Simulation summary

compound & symmetry & case & theory & result & expt. \\
\hline
MnOF & P4₁2₁2 & transition: Curie & r²SCAN+U fit to orders, Monte Carlo & Curie temperature from exchange parameters fitted to energies of magnetic configurations 131 K & - \\
kalsilite (KAlSiO₄) & P6₃ & - & hybrid DFT (HSE06) & enthalpy of formation -2.90 eV/atom & formation enthalpy = -2114.5 kJ/mol, or -3.1308 eV/atom (kalsilite, 298 K) \\
Ba₃CuMn₂O₉ & P6₃/mmc & - & DFT (r2SCAN) & enthalpy of formation -2.21 eV/atom & - \\
Re₂CoRuOs₄ & Amm2 & - & DFT (r2SCAN) & magnetic moment per atom 0.00 μB per atom & - \\